Computed values

Within r2SCAN, Sr4Pt2Ga3 (C2/m) is found to have a C11 of 54.6 GPa, a C12 of 36.5 GPa, a C13 of 25.0 GPa, a C22 of 83.3 GPa, a C23 of 30.4 GPa and a C33 of 62.3 GPa.
Within r2SCAN+U shifted to the HSE06 gap, Li6V2OF11 (P1, triclinic) is found to have a computed absorption threshold measured from the band-gap energy of 0.01 eV, a threshold energy for direct absorption of 10 per micrometer of 2.86 eV, an absorption coefficient at 589 nm from direct transitions of 0.00 per μm and a η_max of an ideal 0.5 μm thick solar cell (direct transitions only) of 4.5 %.
caesium sodium bismuth chloride (R-3, rhombohedral) was studied in r2SCAN+rVV10, where its electron effective mass m* equals 0.68 m_e.
Within r2SCAN, Ti4SbAsN2 (P-6m2, hexagonal) is found to have an electron occupation of the 4s subshell per arsenic atom of 1.6, a barycentre of the filled part of the As 4s band referenced to the Fermi energy of -11.54 eV, an electron occupation of the 4p subshell per arsenic atom of 3.7, a barycentre of the filled part of the As 4p band referenced to the Fermi energy of -3.52 eV, an electron occupation of the 2p subshell per nitrogen atom of 4.2 and a barycentre of the filled part of the N 2p band referenced to the Fermi energy of -5.40 eV.
HfVZn4 (F-43m, cubic) was studied in r2SCAN, where its C11 equals 222 GPa, its C12 equals 70.3 GPa and its C44 equals 75.4 GPa.
Within r2SCAN+rVV10, RbCaScBr6 (P-31c, trigonal) is found to have a principal component of the electric field gradient at the bromine site of 10.7 ×10²¹ V/m², an asymmetry parameter of the electric field gradient at Br of 0.69, an unsigned quadrupole coupling constant (QCC) of Br of 79.7 MHz and a highest pure quadrupole resonance frequency of bromine of 42.9 MHz.
Y4MgSn4 (Pnma) was studied in r2SCAN, where its PDOS(E_F) of yttrium 4d orbitals per eV per atom of Y equals 0.81, its PDOS(E_F) of tin 5s orbitals per eV per atom of Sn equals 0.015 and its PDOS(E_F) of tin 5p orbitals per eV per atom of Sn equals 0.24.
Within r2SCAN, TiNi4P2 (P42/mnm) is found to have an electron occupation of the 3d subshell per titanium atom of 3.0, a barycentre of the filled part of the Ti 3d band referenced to the Fermi energy of -2.16 eV, an electron occupation of the 3d subshell per nickel atom of 8.8, a barycentre of the filled part of the Ni 3d band referenced to the Fermi energy of -2.43 eV, an electron occupation of the 3p subshell per phosphorus atom of 3.9 and a barycentre of the filled part of the P 3p band referenced to the Fermi energy of -5.61 eV.
Within r2SCAN, MgZr2Ni (P4mm, tetragonal) is found to have a PDOS(E_F) of zirconium 4d orbitals per eV per atom of Zr of 0.73 and a PDOS(E_F) of nickel 3d orbitals per eV per atom of Ni of 0.45.
BiMnSn2Te5 (P2_1, monoclinic) was studied in HSE06, where its computed minimum direct energy gap equals 0.42 eV.
Within r2SCAN, ScHfNiSi2 (C2/m, monoclinic) is found to have a C44 of 94.3 GPa, a C55 of 95.6 GPa, a C66 of 95.5 GPa, a C15 of 4.1 GPa, a C25 of 6.9 GPa and a C35 of 10.2 GPa.
Within r2SCAN, Tb2Ru3Si5 (Ibam) is found to have an unscreened Drude plasma frequency ħω_p of 1.69 eV, a smallest principal Drude plasma energy ħω_p of 1.11 eV, a lowest volume plasmon energy E_p of 19.03 eV, an α_s (opaque sample) of 52 %, a visible light transmittance of a 10 nm film of 28 % and a spectral extent of optical hyperbolicity of 0.00 eV.
Within r2SCAN, Ca2IrCu2 (C2/c, monoclinic) is found to have a lightness (L*) of 78, a color coordinate a* of -3, a CIELAB b* (+ yellow, − blue) of 2 and a CIELAB chroma C* of 4.
FeRhAu (Cmcm, orthorhombic) was studied in r2SCAN, where its on-site magnetic moment m_Fe equals 3.32 μB, its on-site magnetic moment m_Rh equals 0.85 μB and its on-site magnetic moment m_Au equals 0.08 μB.
BaTi8O16 (C2/c, monoclinic) was studied in r2SCAN+U, where its first-order pressure coefficient of the electronic gap equals -12.2 meV/GPa, its computed change in band gap per unit volumetric strain equals 1.57 eV, its d ln M/d ln V equals -0.02 and its bulk modulus of elasticity equals 129 GPa.
Within r2SCAN, MgGaAlO4 (P4_122, tetragonal) is found to have a Pugh ratio (K/G) of 1.76, a longitudinal sound velocity of 8.90 km s⁻¹, a transverse elastic wave velocity v_t of 5.06 km s⁻¹, a Debye velocity of 5.63 km s⁻¹, a Debye temp. of 787 K and a minimum phonon thermal conductivity of 2.3 W/m-K.
Within r2SCAN+U, TlCaVF6 (Imma) is found to have a Curie–Weiss temperature of 0.86 K.
Within r2SCAN, YZrPd4Al2 (P-6m2, hexagonal) is found to have an interband ε_2 at 3 eV of 13 and an interband ε_2 at 5 eV of 8.6.
Within HSE06, NaYAs2O7 (C2) is found to have a computed band gap of 5.79 eV.
Within r2SCAN, SrLaPt2P2 (P-3m1, trigonal) is found to have an enthalpy of formation of -1.41 eV per atom.
Cs2NpBr4Cl2 (C2/m, monoclinic) was studied in r2SCAN+rVV10, where its average volume per atom equals 34.9 Å^3/atom.
YGaSn2 (P4/mmm) was studied in r2SCAN, where its ε_1 at 633 nm equals -19 and its imaginary part of the dielectric constant at a wavelength of 633 nm equals 27.
Hf2Ta4C3P3 (C2/c, monoclinic) was studied in r2SCAN (remark: metallic, and in good metals electrons carry most of the heat), where its Pugh ratio (K/G) equals 1.49, its longitudinal sound velocity equals 6.05 km s⁻¹, its transverse elastic wave velocity v_t equals 3.60 km s⁻¹, its Debye velocity equals 3.99 km s⁻¹, its Debye temp. equals 494 K and its minimum phonon thermal conductivity equals 1.3 W/m-K.
Within HSE06, CaAc3Mn4O12 (Amm2) is found to have a computed bandgap E_g for a single spin orientation of 4.76 eV.